Simulation summary

With r2SCAN, we obtain for Hg₃BiI₃ (space group #6) a mean bond length at the Hg site for 2-fold coordination of 2.819 Å.
Calculations on Cd₃Zn₂HgO₆ (space group #12) with r2SCAN yield a mean bond length at the Hg site for 2-fold coordination of 2.361 Å and a mean bond length at the Zn site for 2-fold coordination of 2.156 Å.